Computed values

[rev-vdW-DF2] TaBr on Si-terminated TaSi2(10-12) with 15.7 preadsorbed Si atoms per nm², 1.53 nm² cell (remark: the layer has a lower arrangement that the search missed; the layer is metastable): d_min(Ta–Si), adsorbate Ta to surface Si = 2.51 Å, shortest bond from adsorbate Ta to surface Ta = 3.27 Å, intramolecular Ta–Br bond length of the adsorbed species = 2.51 Å